DFT results

HSE06 hybrid DFT predicts that a zirconium–oxygen divacancy in ordered Hf0.5Zr0.5O2 [Pc] (polar orthorhombic phase, Hf and Zr in alternate (001) planes, charge -1, spin 1/2, on the O site with 1 Hf and 2 Zr at a mean 2.11 Å, about C1 symmetry, nucleus: Hf with 7 O at 2.09 to 2.23 Å, 2.09 Å from the atom with the most spin) (remark: this charge is never the stable one; the isotropic part lacks core polarization) has a Hf-177 isotropic HFCC of -17.3 MHz and a ¹⁷⁷Hf anisotropic hyperfine parameter b (A∥ = a + 2b) of -0.87 MHz. B2GP-PLYP-D3(BJ)//ωB97X-D3(BJ) gives the gas-phase dissociation CHCl=CHCl → CHClCH + Cl (parent molecule: (Z)-1,2-dichloroethylene) (remark: not checked against measurements) a BDE at 0 K of 3.97 eV. HSE06-D3(BJ)//r2SCAN+rVV10 gives the reaction O-SiMe3* + AlMe3 → O-AlMe2* + SiMe4 (inhibitor's displacement; following O-H* + SiMe3(NMe2) → O-SiMe3* + HNMe2; the grafted Si is bonded to one O of the surface) on hydroxylated α-Al2O3 substrate, (0001) face, bridging OH site density 15.3 nm⁻² (1.37 nm² cell) (remark: not checked against measurements; a higher saddle may lie on the way; other bonds change too) a barrier height referenced to the adsorbed state of 2.18 eV, a transition-state energy relative to the separated reactants of 1.45 eV, a reverse activation barrier measured from the adsorbed final state of 3.15 eV and an energetic span δE, max(E_j − E_i) with state j after state i, desorption included of 2.18 eV. transition-state theory on HSE06-D3(BJ)//r2SCAN+rVV10 gives the reaction [C5H9O2]* + HfCp(NMe2)3 → NMe2* + [C5H9O2]Hf(C5H5)(NMe2)2* (HfCp(NMe2)3 = (cyclopentadienyl)tris(dimethylamido)hafnium) at a full inhibitor layer of pivalic acid (bound by tBuCOOH + OH* → C5H9O2* + H2O; 3.3 per nm²), less one molecule per cell, on amorphous HfO2 with 6.7 OH per nm² (1.19 nm² cell, gas at 10 Pa) (remark: not checked against measurements; a product has no bond to the surface, and might desorb; an unconfirmed saddle; one patch of a glass that a learned potential made; with estimated vibrations) a decadic logarithm of the reverse reaction rate constant, k in s⁻¹, at 250 °C of -5.1. r2SCAN on r2SCAN+rVV10 geometries gives a surface W atom (bonded to 10 W, and to F of the adsorbate; 0.1 Å above the adsorbate-free surface's top heavy atom; one of 5 alike) beside reacted ClF3 (split into Cl (on W) and 3 × F (on W)) on clean (110) surface of tungsten (coverage 0.88 per nm²) (remark: other products may be lower) a W Bader charge (ground state) of 0.26 e, a QTAIM charge of W in the presence of the core hole, including the hole's charge of -0.29 e and a highest minus lowest initial-state W 4f7/2 core-level shift (CLS) among like atoms of 0.23 eV. transition-state theory on optB88-vdW//r2SCAN+rVV10 gives the reaction MoO2Cl2 → MoO2Cl* + Cl* at a full inhibitor layer of pyridine (bound by pyridine → C5H4N* + ½ H2; 4.5 per nm²), less one molecule per cell, on bare TiN(100) slab (1.78 nm² cell, gas at 10 Pa) (remark: not checked against measurements; from a constrained structure, not a true saddle; the adsorbed precursor is ionized, so this holds only at about one per cell; the product can fall back, so it assumes a further step that takes 1 s; with estimated vibrations) a log₁₀ of the net reaction rate per surface site (s⁻¹) at 250 °C, side reactions ignored of 2.2, a log₁₀ of the net reaction rate per surface site (s⁻¹) at 400 °C, side reactions ignored of -1.4 and a log₁₀ of the net reaction rate per surface site (s⁻¹) at 550 °C, side reactions ignored of -3.7. r2SCAN meta-GGA predicts that an O atom (bonded to 1 In and 2 Ga; to 2 In and 2 Ga without the defect; 1.95 Å from the defect) at an O vacancy (charge +2; the missing O was bonded to 1 In, 1 Ga and 1 Zn; nearest metals In at 2.1 Å, Ga at 2.3 Å, Zn at 2.4 Å, In at 3.0 Å and In at 3.4 Å) in InGaZnO4 in the amorphous phase (remark: such values missed their lab check; a learned potential made the glass) has a ¹⁷O quadrupolar coupling constant C_Q of 5.09 MHz and a quadrupolar asymmetry of 0.23. r2SCAN meta-GGA gives hcp Ru(0001) under a thin melt-quenched Si3N4 layer (layer of 48 atoms per nm², mean of 2 samples, 101 Å² surface cell) (remark: not checked against measurements; a learned potential made the layer) a fraction of reflected electrons with conserved in-plane wavevector of 0.23 and a fraction of electrons reflected into a different band of 0.60. binary-encounter-Bethe (BEB) theory on Hartree-Fock orbitals with an ωB97M-V threshold predicts that gaseous WCl5(NEtMe) (name: pentachloro(ethylmethylamido)tungsten) (remark: not checked against measurements; Hartree-Fock's electronic state may differ from DFT's) has an electron-impact total ionization cross section (TICS) at 70 eV of 28.4 Å², an electron-impact total ionization cross section (TICS) at 100 eV of 27.6 Å², an electron-impact total ionization cross section (TICS) at 200 eV of 21.8 Å², an electron-impact total ionization cross section (TICS) at 500 eV of 12.7 Å² and an electron-impact total ionization cross section (TICS) at 1000 eV of 7.71 Å². CCSD(T)//ωB97X-D3(BJ) gives the gas-phase dissociative ionization e⁻ + MgH(iPr) → Mg(iPr)⁺ + H + 2 e⁻ (remark: not checked against measurements) an E_th (thermochemical, 0 K) of 9.17 eV. LAK predicts that Laves phase RbBi2 (r2SCAN structure) (remark: without dispersion, so weakly bound layers or chains may lie too far apart) has a specific Sharvin conductance, (001) plane of 0.512 ×10¹⁵ S/m², a specific Sharvin conductance, (110) plane of 0.521 ×10¹⁵ S/m² and a specific Sharvin conductance, (111) plane of 0.464 ×10¹⁵ S/m². r2SCAN+rVV10//rev-vdW-DF2 gives Zn(C2H5)2F on Ru(0001) (remark: the same calculation in rev-vdW-DF2 missed its lab check; some starts fell apart, so it may be short-lived) an E_form using solid Zn and CH4, HF and H2 gases as references of 1.26 eV. DFT-LDA gives polar orthorhombic (Pca21) Hf0.5Zr0.5O2 with Te on 6.25% of the cation sites (stress-free, one quasi-random Hf15Zr15Te2O64 cell, single domain, axis 1 the long one and 3 along the polarization as counted from fluorite) (remark: not checked against measurements) a stiffness tensor element c44 of 91 GPa, a stiffness tensor element c55 of 97 GPa and a stiffness tensor element c66 of 129 GPa. ωB97X-D3(BJ) predicts that gaseous Ir(hfac)(cod) (name: (1,5-cyclooctadiene)(hexafluoroacetylacetonato)iridium) has an Ir Hirshfeld charge of 0.20 e, a Hirshfeld charge on the hexafluoroacetylacetonato ligand of -0.23 e and a Hirshfeld charge on the 1,5-cyclooctadiene ligand of 0.02 e. rev-vdW-DF2//r2SCAN+rVV10 predicts that the reaction Hf(NMe2)4 → C8H23HfN4* + H* (by C-H scission; Hf(NMe2)4 = tetrakis(dimethylamido)hafnium) at a full inhibitor layer of aniline (bound by aniline → aniline*; 1.8 per nm²) on bare platinum(111) (1.67 nm² cell) (remark: not checked against measurements) has a transition-state energy relative to the separated reactants of -0.02 eV, a surface reaction barrier starting from the adsorbed state of 0.98 eV, a ΔE‡ shift of the TS level by the inhibitor (inhibited − uninhibited, best site on each) of 2.74 eV and a reaction energy from the separated reactants to the adsorbed products of -0.60 eV. r2SCAN+rVV10 gives barium-doped HfO2 in the polar Pca2_1 phase, Ba on 3.12% of cation sites with compensating V_O on 1.56% of O sites (stress-free, one quasi-random Hf31BaO63 cell, lowest unconstrained path found for polarization reversal in 32 formula units) (remark: not checked against measurements) a polarisation switching barrier of 55.4 meV per formula unit.